DFT results

a single Ir adatom at a close-packed step of Mo(110) was studied in RPBE (remark: the same calculation in r2SCAN+rVV10 missed its lab check on metal adatoms), where its E_ads at the step foot (vs. free atom, negative = bound) equals -6.894 eV.

Interstitial F in 3C-SiC [F-43m] (charge +1) was studied in r2SCAN, where its dNN(F–C) equals 1.52 Å, its dNN(F–Si) equals 1.64 Å, its F–C distance to the 2nd nearest C atom equals 2.32 Å and its 2nd to 3rd shortest F–Si interatomic distance equals 2.39 Å.

A surface Si atom (bonded to 3 Si, and to Si of the adsorbate; level with the adsorbate-free surface's top heavy atom) beside the adsorbed product of the step Si-H* + SiH3(NiPr2) → Si-SiH3* + HNiPr2 on H-covered Si(100)-p(2×1) with all dimers doubly occupied (one H per dimer Si) (0.85 nm⁻² coverage) was studied in r²SCAN ΔSCF on r²SCAN+rVV10 geometries (remark: its lab check passed, but had no case like this; the product may have lower forms), where its silicon 2p3/2 ionisation energy referred to the adsorbate-free surface's vacuum level after calibration against a single measured line equals 103.94 eV, its silicon 2p3/2 core-electron binding energy shift (ΔCEBE) from the same level in the substrate equals 0.09 eV, its Si 2p3/2 initial-state shift vs. the substrate line equals -0.06 eV and its Si 2p3/2 XPS shift due to final-state effects, measured from the substrate's own peak equals 0.15 eV.

Within HSE06-D3(BJ)//r²SCAN+rVV10, the reaction Ga(Me2amd)2* + F* → Ga vacancy + GaF(Me2amd)2(g) (Me2amd = N,N'-dimethylacetamidinate) at a top Ga atom (originally bonded to 5 F) on fivefold-coordinated site on GaF₃(011̄2) (lateral cell area of 2.01 nm²) (remark: not checked against measurements; a state may be metastable) is found to have an etch product desorption energy of 4.30 eV.

Within r2SCAN, a H–Ca defect pair (Hᵢ–Ca_Al) in corundum (alumina) (charge +1, C1 symmetry, local vibrational mode: the 2nd highest of 3, a bend or wag of H across its bond to O) is found to have a fraction of the mode's kinetic energy localized on the defect's H atom of 0.97 and an angle of the mode eigenvector to the crystallographic c axis at the defect's hydrogen atom of 60 °.

tetragonal (P42/nmc) ZrO2 with Sc on 6.25% of the cation sites and compensating vacancies on 1.56% of the O sites (clamped to the polar phase's (111) plane at 0% biaxial strain, in its own lowest orientation, one quasi-random Zr30Sc2O63 cell) was studied in PBEsol (remark: not checked against measurements), where its average high-frequency dielectric constant ε∞ equals 5.53.

the gas-phase DI channel e⁻ + CoOBr₂ → 2e⁻ + CoBr₂⁺ + O was studied in CCSD(T)//ωB97X-D3(BJ) (remark: not checked against measurements; some of this molecule's thresholds have a large triples correction; a ground state's spin is unsure), where its 0 K thermochemical limit for the reaction equals 12.28 eV.

gaseous PCl2(NEtMe)⁺ (doublet, cation of: dichloro(ethylmethylamino)phosphine) was studied in ωB97X-D3(BJ) (remark: the ion is at best metastable), where its E_ZPE equals 3.163 eV.